- CF2 adsorbed on the Ir (211) facet: rev-vdW-DF2 shortest bond from adsorbate C to surface Ir 2.07 Å, longest F-C bond length within the adsorbate 1.36 Å